At the Boltzmann equation in PET-MAD, on a structure that the potential relaxed and DFT didn't level, Mg2TiGeO6 in R3 (temperature: 300) shows an average lattice thermal conductivity at 300 K from the Boltzmann transport equation with a machine-learned potential of 10.21 W/(m·K), a lattice thermal conductivity along the most conductive direction at 300 K from the Boltzmann transport equation with a machine-learned potential of 10.64 W/(m·K), a MLIP-BTE phonon thermal conductivity at 300 K, minimised over all directions of 9.37 W/(m·K), a highest-to-lowest directional ratio of lattice thermal conductivity κ<sub>l</sub> at 300 K obtained by solving the BTE with a machine learning potential (MLP) of 1.14, an isotopically pure mean κ<sub>L</sub> at 300 K (MLIP, BTE) of 10.36 W/(m·K) and a mean relative phonon linewidth at 300 K (BTE, machine-learning potential) of 1.73 %.
At the Boltzmann equation in PET-MAD, on a structure that the potential relaxed and DFT didn't level, Ag<sub>2</sub>MgO<sub>2</sub> in #92 (temperature: 300) shows an average lattice thermal conductivity at 300 K from the Boltzmann transport equation with a machine-learned potential of 3.70 W/(m·K), a lattice thermal conductivity along the most conductive direction at 300 K from the Boltzmann transport equation with a machine-learned potential of 4.18 W/(m·K), a MLIP-BTE phonon thermal conductivity at 300 K, minimised over all directions of 3.46 W/(m·K), a highest-to-lowest directional ratio of lattice thermal conductivity κ<sub>l</sub> at 300 K obtained by solving the BTE with a machine learning potential (MLP) of 1.21, an isotopically pure mean κ<sub>L</sub> at 300 K (MLIP, BTE) of 3.76 W/(m·K) and a mean relative phonon linewidth at 300 K (BTE, machine-learning potential) of 1.30 %.
At the Boltzmann equation in PET-MAD, on a structure that the potential relaxed and DFT didn't level, Mg<sub>3</sub>As<sub>2</sub> in #142 (temperature: 300) shows an average lattice thermal conductivity at 300 K from the Boltzmann transport equation with a machine-learned potential of 3.02 W/(m·K), a lattice thermal conductivity along the most conductive direction at 300 K from the Boltzmann transport equation with a machine-learned potential of 3.19 W/(m·K), a MLIP-BTE phonon thermal conductivity at 300 K, minimised over all directions of 2.66 W/(m·K), a highest-to-lowest directional ratio of lattice thermal conductivity κ<sub>l</sub> at 300 K obtained by solving the BTE with a machine learning potential (MLP) of 1.20, an isotopically pure mean κ<sub>L</sub> at 300 K (MLIP, BTE) of 3.02 W/(m·K) and a mean relative phonon linewidth at 300 K (BTE, machine-learning potential) of 1.59 %.
According to Boltzmann equation in PET-OMat, on a structure that the potential relaxed and DFT didn't, Tb4Ga2O9 in P21/c (temperature: 300) has an average lattice thermal conductivity at 300 K from the Boltzmann transport equation with a machine-learned potential of 1.47 W/(m·K), a lattice thermal conductivity along the most conductive direction at 300 K from the Boltzmann transport equation with a machine-learned potential of 1.62 W/(m·K), a MLIP-BTE phonon thermal conductivity at 300 K, minimised over all directions of 1.35 W/(m·K), a highest-to-lowest directional ratio of lattice thermal conductivity κ<sub>l</sub> at 300 K obtained by solving the BTE with a machine learning potential (MLP) of 1.20, an isotopically pure mean κ<sub>L</sub> at 300 K (MLIP, BTE) of 1.47 W/(m·K) and a mean relative phonon linewidth at 300 K (BTE, machine-learning potential) of 4.20 %.
At the Boltzmann equation in PET-MAD, on a structure that the potential relaxed and DFT didn't level, La<sub>2</sub>ZrS<sub>5</sub> in #62 (temperature: 300) shows an average lattice thermal conductivity at 300 K from the Boltzmann transport equation with a machine-learned potential of 1.95 W/(m·K), a lattice thermal conductivity along the most conductive direction at 300 K from the Boltzmann transport equation with a machine-learned potential of 2.55 W/(m·K), a MLIP-BTE phonon thermal conductivity at 300 K, minimised over all directions of 1.42 W/(m·K), a highest-to-lowest directional ratio of lattice thermal conductivity κ<sub>l</sub> at 300 K obtained by solving the BTE with a machine learning potential (MLP) of 1.80, an isotopically pure mean κ<sub>L</sub> at 300 K (MLIP, BTE) of 1.96 W/(m·K) and a mean relative phonon linewidth at 300 K (BTE, machine-learning potential) of 2.10 %.
At the Boltzmann equation in PET-MAD, on a structure that the potential relaxed and DFT didn't level, Cu<sub>3</sub>Cd<sub>2</sub>SbO<sub>6</sub> in #12 (temperature: 300, grain: 50) shows an average lattice thermal conductivity at 300 K from the Boltzmann transport equation with a machine-learned potential of 5.07 W/(m·K), a lattice thermal conductivity along the most conductive direction at 300 K from the Boltzmann transport equation with a machine-learned potential of 7.91 W/(m·K), a MLIP-BTE phonon thermal conductivity at 300 K, minimised over all directions of 2.82 W/(m·K), a highest-to-lowest directional ratio of lattice thermal conductivity κ<sub>l</sub> at 300 K obtained by solving the BTE with a machine learning potential (MLP) of 2.81, an isotopically pure mean κ<sub>L</sub> at 300 K (MLIP, BTE) of 5.11 W/(m·K) and a mean relative phonon linewidth at 300 K (BTE, machine-learning potential) of 3.00 %.
At the Boltzmann equation in PET-MAD, on a structure that the potential relaxed and DFT didn't level, Li<sub>2</sub>BeGeSe<sub>4</sub> in #82 (temperature: 300) shows an average lattice thermal conductivity at 300 K from the Boltzmann transport equation with a machine-learned potential of 9.59 W/(m·K), a lattice thermal conductivity along the most conductive direction at 300 K from the Boltzmann transport equation with a machine-learned potential of 10.71 W/(m·K), a MLIP-BTE phonon thermal conductivity at 300 K, minimised over all directions of 9.03 W/(m·K), a highest-to-lowest directional ratio of lattice thermal conductivity κ<sub>l</sub> at 300 K obtained by solving the BTE with a machine learning potential (MLP) of 1.19, an isotopically pure mean κ<sub>L</sub> at 300 K (MLIP, BTE) of 10.04 W/(m·K) and a mean relative phonon linewidth at 300 K (BTE, machine-learning potential) of 1.25 %.
At the Boltzmann equation in PET-MAD, on a structure that the potential relaxed and DFT didn't level, RbInHf<sub>2</sub>N<sub>4</sub> in #166 (temperature: 300) shows an average lattice thermal conductivity at 300 K from the Boltzmann transport equation with a machine-learned potential of 9.91 W/(m·K), a lattice thermal conductivity along the most conductive direction at 300 K from the Boltzmann transport equation with a machine-learned potential of 12.74 W/(m·K), a MLIP-BTE phonon thermal conductivity at 300 K, minimised over all directions of 4.24 W/(m·K), a highest-to-lowest directional ratio of lattice thermal conductivity κ<sub>l</sub> at 300 K obtained by solving the BTE with a machine learning potential (MLP) of 3.01, an isotopically pure mean κ<sub>L</sub> at 300 K (MLIP, BTE) of 10.01 W/(m·K) and a mean relative phonon linewidth at 300 K (BTE, machine-learning potential) of 1.92 %.
At the Boltzmann equation in PET-OMat, on a structure that the potential relaxed and DFT didn't level, Nd<sub>2</sub>CdTe<sub>4</sub> in #227 (temperature: 300) shows an average lattice thermal conductivity at 300 K from the Boltzmann transport equation with a machine-learned potential of 1.23 W/(m·K), a lattice thermal conductivity along the most conductive direction at 300 K from the Boltzmann transport equation with a machine-learned potential of 1.23 W/(m·K), a MLIP-BTE phonon thermal conductivity at 300 K, minimised over all directions of 1.23 W/(m·K), a highest-to-lowest directional ratio of lattice thermal conductivity κ<sub>l</sub> at 300 K obtained by solving the BTE with a machine learning potential (MLP) of 1.00, an isotopically pure mean κ<sub>L</sub> at 300 K (MLIP, BTE) of 1.24 W/(m·K) and a mean relative phonon linewidth at 300 K (BTE, machine-learning potential) of 2.94 %.
According to Boltzmann equation in PET-MAD, on a structure that the potential relaxed and DFT didn't, GaAs (temperature: 300) has an average lattice thermal conductivity at 300 K from the Boltzmann transport equation with a machine-learned potential of 36.43 W/(m·K), a lattice thermal conductivity along the most conductive direction at 300 K from the Boltzmann transport equation with a machine-learned potential of 36.43 W/(m·K), a MLIP-BTE phonon thermal conductivity at 300 K, minimised over all directions of 36.43 W/(m·K), a highest-to-lowest directional ratio of lattice thermal conductivity κ<sub>l</sub> at 300 K obtained by solving the BTE with a machine learning potential (MLP) of 1.00, an isotopically pure mean κ<sub>L</sub> at 300 K (MLIP, BTE) of 37.19 W/(m·K) and a mean relative phonon linewidth at 300 K (BTE, machine-learning potential) of 0.52 %. As measured, GaAs (F-43m) has a thermal conductivity of 46 W/(m K) (typical value).
According to Boltzmann equation in PET-OMat, on a structure that the potential relaxed and DFT didn't, KVO<sub>2</sub> in #12 (temperature: 300) has an average lattice thermal conductivity at 300 K from the Boltzmann transport equation with a machine-learned potential of 6.91 W/(m·K), a lattice thermal conductivity along the most conductive direction at 300 K from the Boltzmann transport equation with a machine-learned potential of 7.91 W/(m·K), a MLIP-BTE phonon thermal conductivity at 300 K, minimised over all directions of 5.26 W/(m·K), a highest-to-lowest directional ratio of lattice thermal conductivity κ<sub>l</sub> at 300 K obtained by solving the BTE with a machine learning potential (MLP) of 1.50, an isotopically pure mean κ<sub>L</sub> at 300 K (MLIP, BTE) of 6.95 W/(m·K) and a mean relative phonon linewidth at 300 K (BTE, machine-learning potential) of 3.14 %.
At the Boltzmann equation in PET-MAD, on a structure that the potential relaxed and DFT didn't level, Mg<sub>3</sub>Be<sub>2</sub>Te<sub>2</sub>Se<sub>3</sub> in #160 (temperature: 300) shows an average lattice thermal conductivity at 300 K from the Boltzmann transport equation with a machine-learned potential of 18.69 W/(m·K), a lattice thermal conductivity along the most conductive direction at 300 K from the Boltzmann transport equation with a machine-learned potential of 22.11 W/(m·K), a MLIP-BTE phonon thermal conductivity at 300 K, minimised over all directions of 11.85 W/(m·K), a highest-to-lowest directional ratio of lattice thermal conductivity κ<sub>l</sub> at 300 K obtained by solving the BTE with a machine learning potential (MLP) of 1.87, an isotopically pure mean κ<sub>L</sub> at 300 K (MLIP, BTE) of 20.83 W/(m·K) and a mean relative phonon linewidth at 300 K (BTE, machine-learning potential) of 0.65 %.
According to Boltzmann equation in PET-MAD, on a structure that the potential relaxed and DFT didn't, BaAs<sub>2</sub>O<sub>6</sub> in #162 (temperature: 300) has an average lattice thermal conductivity at 300 K from the Boltzmann transport equation with a machine-learned potential of 10.70 W/(m·K), a lattice thermal conductivity along the most conductive direction at 300 K from the Boltzmann transport equation with a machine-learned potential of 13.44 W/(m·K), a MLIP-BTE phonon thermal conductivity at 300 K, minimised over all directions of 5.21 W/(m·K), a highest-to-lowest directional ratio of lattice thermal conductivity κ<sub>l</sub> at 300 K obtained by solving the BTE with a machine learning potential (MLP) of 2.58, an isotopically pure mean κ<sub>L</sub> at 300 K (MLIP, BTE) of 10.75 W/(m·K) and a mean relative phonon linewidth at 300 K (BTE, machine-learning potential) of 1.06 %.
According to Boltzmann equation in PET-MAD, on a structure that the potential relaxed and DFT didn't, TiTa<sub>3</sub>O<sub>6</sub> in #148 (temperature: 300, grain: 50) has an average lattice thermal conductivity at 300 K from the Boltzmann transport equation with a machine-learned potential of 5.77 W/(m·K), a lattice thermal conductivity along the most conductive direction at 300 K from the Boltzmann transport equation with a machine-learned potential of 6.80 W/(m·K), a MLIP-BTE phonon thermal conductivity at 300 K, minimised over all directions of 5.26 W/(m·K), a highest-to-lowest directional ratio of lattice thermal conductivity κ<sub>l</sub> at 300 K obtained by solving the BTE with a machine learning potential (MLP) of 1.29, an isotopically pure mean κ<sub>L</sub> at 300 K (MLIP, BTE) of 5.77 W/(m·K) and a mean relative phonon linewidth at 300 K (BTE, machine-learning potential) of 1.71 %.
According to Boltzmann equation in PET-OMat, on a structure that the potential relaxed and DFT didn't, SrPbMnUO<sub>6</sub> in #7 (temperature: 300) has an average lattice thermal conductivity at 300 K from the Boltzmann transport equation with a machine-learned potential of 1.03 W/(m·K), a lattice thermal conductivity along the most conductive direction at 300 K from the Boltzmann transport equation with a machine-learned potential of 1.07 W/(m·K), a MLIP-BTE phonon thermal conductivity at 300 K, minimised over all directions of 0.96 W/(m·K), a highest-to-lowest directional ratio of lattice thermal conductivity κ<sub>l</sub> at 300 K obtained by solving the BTE with a machine learning potential (MLP) of 1.12, an isotopically pure mean κ<sub>L</sub> at 300 K (MLIP, BTE) of 1.03 W/(m·K) and a mean relative phonon linewidth at 300 K (BTE, machine-learning potential) of 7.22 %.
At the Boltzmann equation in PET-MAD, on a structure that the potential relaxed and DFT didn't level, BeCo<sub>2</sub>O<sub>4</sub> in #227 (temperature: 300) shows an average lattice thermal conductivity at 300 K from the Boltzmann transport equation with a machine-learned potential of 68.76 W/(m·K), a lattice thermal conductivity along the most conductive direction at 300 K from the Boltzmann transport equation with a machine-learned potential of 68.76 W/(m·K), a MLIP-BTE phonon thermal conductivity at 300 K, minimised over all directions of 68.76 W/(m·K), a highest-to-lowest directional ratio of lattice thermal conductivity κ<sub>l</sub> at 300 K obtained by solving the BTE with a machine learning potential (MLP) of 1.00, an isotopically pure mean κ<sub>L</sub> at 300 K (MLIP, BTE) of 68.89 W/(m·K) and a mean relative phonon linewidth at 300 K (BTE, machine-learning potential) of 0.23 %.
According to Boltzmann equation in PET-MAD, on a structure that the potential relaxed and DFT didn't, Mg2Pt3O8 in P4332 (temperature: 300) has an average lattice thermal conductivity at 300 K from the Boltzmann transport equation with a machine-learned potential of 17.78 W/(m·K), a lattice thermal conductivity along the most conductive direction at 300 K from the Boltzmann transport equation with a machine-learned potential of 17.78 W/(m·K), a MLIP-BTE phonon thermal conductivity at 300 K, minimised over all directions of 17.78 W/(m·K), a highest-to-lowest directional ratio of lattice thermal conductivity κ<sub>l</sub> at 300 K obtained by solving the BTE with a machine learning potential (MLP) of 1.00, an isotopically pure mean κ<sub>L</sub> at 300 K (MLIP, BTE) of 17.88 W/(m·K) and a mean relative phonon linewidth at 300 K (BTE, machine-learning potential) of 0.62 %.
At the Boltzmann equation in PET-OMat, on a structure that the potential relaxed and DFT didn't level, K3Ni5O10 in Cm (temperature: 300) (remark: without scattering by spins) shows an average lattice thermal conductivity at 300 K from the Boltzmann transport equation with a machine-learned potential of 2.35 W/(m·K), a lattice thermal conductivity along the most conductive direction at 300 K from the Boltzmann transport equation with a machine-learned potential of 3.53 W/(m·K), a MLIP-BTE phonon thermal conductivity at 300 K, minimised over all directions of 0.81 W/(m·K), a highest-to-lowest directional ratio of lattice thermal conductivity κ<sub>l</sub> at 300 K obtained by solving the BTE with a machine learning potential (MLP) of 4.37, an isotopically pure mean κ<sub>L</sub> at 300 K (MLIP, BTE) of 2.37 W/(m·K) and a κ<sub>lat</sub> (a axis, 300 K, MLIP-BTE) of 2.70 W/(m·K).
According to Boltzmann equation in PET-MAD, on a structure that the potential relaxed and DFT didn't, BeAlAsTe in #156 (temperature: 300, grain: 20) has an average lattice thermal conductivity at 300 K from the Boltzmann transport equation with a machine-learned potential of 47.68 W/(m·K), a lattice thermal conductivity along the most conductive direction at 300 K from the Boltzmann transport equation with a machine-learned potential of 53.44 W/(m·K), a MLIP-BTE phonon thermal conductivity at 300 K, minimised over all directions of 36.14 W/(m·K), a highest-to-lowest directional ratio of lattice thermal conductivity κ<sub>l</sub> at 300 K obtained by solving the BTE with a machine learning potential (MLP) of 1.48, an isotopically pure mean κ<sub>L</sub> at 300 K (MLIP, BTE) of 54.18 W/(m·K) and a mean relative phonon linewidth at 300 K (BTE, machine-learning potential) of 0.37 %.
At the Boltzmann equation in PET-MAD, on a structure that the potential relaxed and DFT didn't level, HfO2 in P42/mnm (temperature: 300) shows an average lattice thermal conductivity at 300 K from the Boltzmann transport equation with a machine-learned potential of 25.05 W/(m·K), a lattice thermal conductivity along the most conductive direction at 300 K from the Boltzmann transport equation with a machine-learned potential of 31.20 W/(m·K), a MLIP-BTE phonon thermal conductivity at 300 K, minimised over all directions of 21.98 W/(m·K), a highest-to-lowest directional ratio of lattice thermal conductivity κ<sub>l</sub> at 300 K obtained by solving the BTE with a machine learning potential (MLP) of 1.42, an isotopically pure mean κ<sub>L</sub> at 300 K (MLIP, BTE) of 25.20 W/(m·K) and a mean relative phonon linewidth at 300 K (BTE, machine-learning potential) of 1.41 %. Experiment gives HfO2 (phase not stated) a thermal conductivity of 1.14 W/(m K) (298 to 698 K).
According to Boltzmann equation in PET-MAD, on a structure that the potential relaxed and DFT didn't, Y<sub>3</sub>O<sub>4</sub>I in #63 (temperature: 300) has an average lattice thermal conductivity at 300 K from the Boltzmann transport equation with a machine-learned potential of 6.46 W/(m·K), a lattice thermal conductivity along the most conductive direction at 300 K from the Boltzmann transport equation with a machine-learned potential of 8.57 W/(m·K), a MLIP-BTE phonon thermal conductivity at 300 K, minimised over all directions of 4.50 W/(m·K), a highest-to-lowest directional ratio of lattice thermal conductivity κ<sub>l</sub> at 300 K obtained by solving the BTE with a machine learning potential (MLP) of 1.90, an isotopically pure mean κ<sub>L</sub> at 300 K (MLIP, BTE) of 6.47 W/(m·K) and a mean relative phonon linewidth at 300 K (BTE, machine-learning potential) of 1.46 %.
According to Boltzmann equation in PET-MAD, on a structure that the potential relaxed and DFT didn't, Ge<sub>2</sub>Si in #63 (temperature: 300) has an average lattice thermal conductivity at 300 K from the Boltzmann transport equation with a machine-learned potential of 31.61 W/(m·K), a lattice thermal conductivity along the most conductive direction at 300 K from the Boltzmann transport equation with a machine-learned potential of 42.38 W/(m·K), a MLIP-BTE phonon thermal conductivity at 300 K, minimised over all directions of 20.79 W/(m·K), a highest-to-lowest directional ratio of lattice thermal conductivity κ<sub>l</sub> at 300 K obtained by solving the BTE with a machine learning potential (MLP) of 2.04, an isotopically pure mean κ<sub>L</sub> at 300 K (MLIP, BTE) of 35.47 W/(m·K) and a mean relative phonon linewidth at 300 K (BTE, machine-learning potential) of 0.46 %.
At the Boltzmann equation in PET-MAD, on a structure that the potential relaxed and DFT didn't level, BeScTiBO6 in R3, No. 146 (temperature: 300, grain: 20) shows an average lattice thermal conductivity at 300 K from the Boltzmann transport equation with a machine-learned potential of 9.99 W/(m·K), a lattice thermal conductivity along the most conductive direction at 300 K from the Boltzmann transport equation with a machine-learned potential of 10.58 W/(m·K), a MLIP-BTE phonon thermal conductivity at 300 K, minimised over all directions of 8.80 W/(m·K), a highest-to-lowest directional ratio of lattice thermal conductivity κ<sub>l</sub> at 300 K obtained by solving the BTE with a machine learning potential (MLP) of 1.20, an isotopically pure mean κ<sub>L</sub> at 300 K (MLIP, BTE) of 10.05 W/(m·K) and a mean relative phonon linewidth at 300 K (BTE, machine-learning potential) of 1.42 %.
According to Boltzmann equation in PET-MAD, on a structure that the potential relaxed and DFT didn't, TaBO<sub>4</sub> in #141 (temperature: 300) has an average lattice thermal conductivity at 300 K from the Boltzmann transport equation with a machine-learned potential of 40.60 W/(m·K), a lattice thermal conductivity along the most conductive direction at 300 K from the Boltzmann transport equation with a machine-learned potential of 46.67 W/(m·K), a MLIP-BTE phonon thermal conductivity at 300 K, minimised over all directions of 37.57 W/(m·K), a highest-to-lowest directional ratio of lattice thermal conductivity κ<sub>l</sub> at 300 K obtained by solving the BTE with a machine learning potential (MLP) of 1.24, an isotopically pure mean κ<sub>L</sub> at 300 K (MLIP, BTE) of 40.75 W/(m·K) and a mean relative phonon linewidth at 300 K (BTE, machine-learning potential) of 0.69 %.